DFT results

1. C4H10N4Te2 (P-1, triclinic), at a pressure of 4 GPa: CAM-B3LYP computed minimum direct band gap 5.818 eV